We ran HSE06 hybrid DFT on tetragonal Ti4Zr2Co5Rh [I4/mmm, No. 139] (remark: doubtful: it includes the strain energy of another functional's geometry) and found that its mixing energy relative to Ti2ZrCo3 and Ti2ZrRh3 in the P4/mmm structure is 13.49 meV per atom. We ran HSE06 hybrid DFT on tetragonal Ti4Zr2CoRh5 [I4/mmm, No. 139] (remark: doubtful: it includes the strain energy of another functional's geometry) and found that its mixing energy relative to Ti2ZrCo3 and Ti2ZrRh3 in the P4/mmm structure is -83.30 meV per atom.